formula; space group; method; result
Na5Co2S4Br; I4mm; DFT (r2SCAN); "rms displacement at 298 K (Br, c) 0.139 Å; rms displacement at 298 K (Br, perpendicular to c) 0.167 Å"
K3NpO4(O2); P2_1/c; DFT (r2SCAN); "rms displacement at 298 K (K, a) 0.146 Å; rms displacement at 298 K (K, b) 0.148 Å; rms displacement at 298 K (K, c) 0.135 Å; rms displacement at 298 K (Np, a) 0.096 Å; rms displacement at 298 K (Np, b) 0.091 Å; rms displacement at 298 K (Np, c) 0.089 Å"
Ba2MnTe3; Pnma; r2SCAN+rVV10; "rms displacement at 298 K (Te, a) 0.116 Å; rms displacement at 298 K (Te, b) 0.112 Å; rms displacement at 298 K (Te, c) 0.114 Å"
Gd2Ge2O7; P41212; DFT (r2SCAN); "rms displacement at 298 K (Gd, c) 0.069 Å; rms displacement at 298 K (Gd, perpendicular to c) 0.068 Å; rms displacement at 298 K (Ge, c) 0.071 Å; rms displacement at 298 K (Ge, perpendicular to c) 0.064 Å; rms displacement at 298 K (O, c) 0.093 Å; rms displacement at 298 K (O, perpendicular to c) 0.094 Å"
CuZnCoF6 (copper zinc cobalt fluoride); C2/c; r2SCAN+U; "rms displacement at 298 K (Co, a) 0.080 Å; rms displacement at 298 K (Co, b) 0.081 Å; rms displacement at 298 K (Co, c) 0.103 Å; rms displacement at 298 K (F, a) 0.101 Å; rms displacement at 298 K (F, b) 0.104 Å; rms displacement at 298 K (F, c) 0.108 Å"
hexagonal close-packed Zn; -; DFT (r2SCAN); "rms displacement at 298 K (Zn, c) 0.154 Å; rms displacement at 298 K (Zn, perpendicular to c) 0.091 Å"
orthorhombic perovskite CuSeO3; -; DFT (r2SCAN); "rms displacement at 298 K (O, a) 0.095 Å; rms displacement at 298 K (O, b) 0.087 Å; rms displacement at 298 K (O, c) 0.101 Å"
TaMn2 Laves phase; -; DFT (r2SCAN); "rms displacement at 298 K (Ta, c) 0.056 Å; rms displacement at 298 K (Ta, perpendicular to c) 0.060 Å; rms displacement at 298 K (Mn, c) 0.068 Å; rms displacement at 298 K (Mn, perpendicular to c) 0.061 Å"
Zr2FePtBi2; I-42d; DFT (r2SCAN); "rms displacement at 298 K (Zr, c) 0.070 Å; rms displacement at 298 K (Zr, perpendicular to c) 0.070 Å; rms displacement at 298 K (Fe, c) 0.070 Å; rms displacement at 298 K (Fe, perpendicular to c) 0.071 Å; rms displacement at 298 K (Pt, c) 0.069 Å; rms displacement at 298 K (Pt, perpendicular to c) 0.068 Å"
LiSrFeF6; P21/c; r2SCAN+U; "rms displacement at 298 K (Li, a) 0.119 Å; rms displacement at 298 K (Li, b) 0.124 Å; rms displacement at 298 K (Li, c) 0.152 Å; rms displacement at 298 K (Sr, a) 0.094 Å; rms displacement at 298 K (Sr, b) 0.096 Å; rms displacement at 298 K (Sr, c) 0.089 Å"
Na5ReO6 (sodium rhenium oxide); C2/m; DFT (r2SCAN); "rms displacement at 298 K (O, a) 0.084 Å; rms displacement at 298 K (O, b) 0.083 Å; rms displacement at 298 K (O, c) 0.087 Å"
PdCr2O6 (palladium chromium oxide); Pnnm; r2SCAN+U; "rms displacement at 298 K (O, a) 0.072 Å; rms displacement at 298 K (O, b) 0.064 Å; rms displacement at 298 K (O, c) 0.068 Å"